Computed values

formula, case, functional, remark, XPS chemical shift of Ru 3d5/2 from the substrate component [eV], initial-state term of ΔEB(Ru 3d5/2) relative to the substrate line [eV], final-state contribution to the Ru 3d5/2 core-level shift relative to the substrate peak [eV]
bare RuAl(110) surface, "surface Ru atom (bonded to H, 6 Al and 4 Ru; level with the adsorbate-free surface's top heavy atom) beside reacted SiH2 (split into SiH (on Ru) and H (on Ru)), surface coverage 1.00 nm⁻²", r²SCAN ΔSCF on r²SCAN+rVV10 geometries, "its lab check passed, but had no case like this; other products may be lower", -0.07, 0.05, -0.12